DFT results

a-SiO2 with an OH site density of 4.1 sites/nm², reaction O-H* + HfCp2Cl2 → O-Hf(C5H5)Cl2* + CpH (HfCp2Cl2 = dichlorobis(cyclopentadienyl)hafnium) at a full inhibitor layer of (dimethylamino)trimethylsilane (bound by SiMe3(NMe2) + H* → SiC3H9* + C2H7N; 2.8 per nm²), A = 1.45 nm², P = 10 Pa by transition-state theory on rev-vdW-DF2//r²SCAN+rVV10 (remark: not checked against measurements; a higher saddle may lie on the way; a spectator ligand has slipped on or left its metal; one patch of a glass that a learned potential made; the slab has a lower form; with estimated vibrations) => log10 of the net rate per site in s⁻¹, ignoring competing reactions (150 °C) -43.2, log10 of the net rate per site in s⁻¹, ignoring competing reactions (250 °C) -35.6, log10 of the net rate per site in s⁻¹, ignoring competing reactions (350 °C) -30.4